DFT results

## zinc-blende AsGa, vacant As site neighboring a Ga-on-As antisite, charge 0, spin 1/2, about C1 symmetry, nucleus: As with 4 Ga at 2.40 to 2.51 Å, 3.8 Å from the atom with the most spin
DD-PBE0 on HSE06 geometries results
quadrupole coupling constant e²qQ/h of ⁷⁵As: -33.0 MHz
spin-up minus spin-down electron count in the atom's Voronoi cell: 0.055 electrons